Simulation summary

| formula | symmetry | system | functional | result | experiment |
|---|---|---|---|---|---|
| SbAlNP | R3m | - | LDA | lowest optical phonon at the zone centre (negative if imaginary) 114.4 cm⁻¹ | - |
| h-BN | P63/mmc | -2.4% uniaxial strain along [1-100], other dimensions held | rev-vdW-DF2 | lowest optical phonon at the zone centre (negative if imaginary) 36.28 cm⁻¹ | - |
| cinnabar-type HgTe | - | +1% biaxial strain in the (0001) plane, other dimensions held | PBE | lowest optical phonon at the zone centre (negative if imaginary) 17.32 cm⁻¹ | - |
| antiperovskite Sr3SnO | Pm-3m, No. 221 | - | r2SCAN | lowest optical phonon at the zone centre (negative if imaginary) 81.15 cm⁻¹ | - |
| h-MgO | P63/mmc, No. 194 | +2.25% uniaxial strain along [0001] | PBE | lowest optical phonon at the zone centre (negative if imaginary) 270.5 cm⁻¹; mean electronic relative permittivity 2.995 | unstrained MgO (rocksalt, Fm-3m): electronic permittivity = 2.94 |
| cubic LaLi2In | Fm-3m, No. 225 | - | PBEsol | lowest optical phonon at the zone centre (negative if imaginary) 93.70 cm⁻¹ | - |
| Be3CdO4 | Pm | on the lattice of Be3ZnO4 | PBEsol | lowest optical phonon at the zone centre (negative if imaginary) 111.5 cm⁻¹; mean electronic relative permittivity 3.869; long-wavelength refractive index (mean over directions) 1.967 | - |
| orthorhombic Rh2ZnGe3 | Fmm2, No. 42 | - | PET-MAD-S 1.6 (machine-learned potential) | lowest optical phonon at the zone centre (negative if imaginary) 66.06 cm⁻¹ | - |